DFT results

With rMS-RPBEl, we obtain for Sn2SiGeTe6 [P31m] (remark: doubtful: it includes the strain energy of another functional's geometry) an energy of formation of -0.1 eV/atom.
With TPSS, we obtain for iridium pernitride (IrN2) [No. 14] (remark: doubtful: it includes the strain energy of another functional's geometry) an energy of formation of 0.5 eV/atom.
Calculations on Cu2ZnGa2Se5 [Cm] with AM05 (remark: doubtful: it includes the strain energy of another functional's geometry) yield an energy of formation of -0.4 eV/atom.
With DFT (r2SCAN), we obtain for Au2Ag7 [No. 162] an energy of formation of 0.0 eV/atom.
With OFR2, we obtain for PtPd3Se8 [C2/m] (remark: doubtful: it includes the strain energy of another functional's geometry) an energy of formation of -0.4 eV/atom.
With MS-B86bl, we obtain for MgHg2Te3 [Cc] (remark: doubtful: it includes the strain energy of another functional's geometry) an energy of formation of -0.4 eV/atom.
Calculations on an atomically thin sheet of AgSCO3F3 [No. 148] (layer number N = 1) with r2SCAN+D3(BJ) yield an energy of formation of -1.3 eV/atom.
Calculations on Ni6Zn2C [No. 225] with DFT (PBEsol) yield an energy of formation of -0.2 eV/atom.
Calculations on CaMg5Cu2 [No. 71] with PET-MAD-S 1.6 (machine-learned potential) yield an energy of formation of -0.1 eV/atom.
With DFT (PBEsol), we obtain for La3Pt4Cd4 [Immm] an energy of formation of -0.7 eV/atom.
With r2SCAN+SOC, we obtain for zeta-Cu10Sn3 [No. 176] (remark: doubtful: it includes the strain energy of another functional's geometry) an energy of formation of 0.0 eV/atom.
With DFT-LDA, we obtain for TiTa5Pt2 [P-4m2] an energy of formation of -0.5 eV/atom.
Calculations on Pd6Cu6In2Sn [C2/m] with DFT (r2SCAN) yield an energy of formation of -0.3 eV/atom.
With DFT-LDA, we obtain for an atomically thin sheet of MgGa2Te4 [No. 166] (layer number N = 1) (remark: doubtful: it includes the strain energy of another functional's geometry) an energy of formation of -0.4 eV/atom.
Calculations on ZrPd2Si2 [No. 36] with DFT (PBEsol) yield an energy of formation of -0.9 eV/atom.
With DFT (r2SCAN), we obtain for Cs3RbIr2Cl2Br10 [Pmm2] an energy of formation of -1.3 eV/atom.